Simulation summary

- bare Ru(0001) versus amorphous SiO2 with 4.1 OH per nm², initial uptake of pentakis(dimethylamido)tantalum after the inhibitor acetic acid (100 Pa; a full layer wherever it stays), precursor at 10 Pa: transition-state theory on r²SCAN+rVV10 (no better than guessing on published processes) (remark: this method missed its lab check on sticking probabilities; first steps on ideal surfaces, not a film's selectivity; one patch of a glass that a learned potential made; the slab has a lower form; this approach missed its lab check on selectivity; uptake on Ru(0001) is rough) log10 of the uptake rate ratio of Ru(0001) to SiO2 at 150 °C -39.0, log10 of the uptake rate ratio of Ru(0001) to SiO2 at 250 °C -31.8
- wurtzite AlN doped with Y (25% of all cation sites), with the dopants restricted to alternating c-planes, Al36Y12N48 supercell, cell shape and volume relaxed to zero stress: DFT-HSE06 (remark: the same calculation in r2SCAN+rVV10 missed its lab check) thickness-extensional coupling factor squared, k_t² 7.9 %
- amorphous WO3 with 4.1 OH/nm² (model of the native oxide on W), aniline adsorbed, supercell area 1.46 nm², p_gas = 10 Pa: transition-state theory on HSE06-D3(BJ)//r²SCAN+rVV10 (remark: not checked against measurements; one patch of a glass that a learned potential made) log10(equilibrium coverage) of the molecularly adsorbed species at 250 °C, as a fraction of sites and with reactions neglected -3.6
- bond scission step Si(CH3)2(OC(CF3)(CHC(CF3)(O)))(ad) → Si(CH3)(OC(CF3)(CHC(CF3)(O)))(ad) + CH3(ad) at the (0001) face of Ru: harmonic transition-state theory on RPBE//rev-vdW-DF2 log₁₀ of the forward rate constant kf (s⁻¹) at 200 °C 10.2, log₁₀ of the forward rate constant kf (s⁻¹) at 300 °C 10.6, log₁₀ of the forward rate constant kf (s⁻¹) at 400 °C 11.0, log₁₀(k_−1/s⁻¹), reverse step, per site with θ = 1 for each reacting adsorbate, T = 300 °C 6.3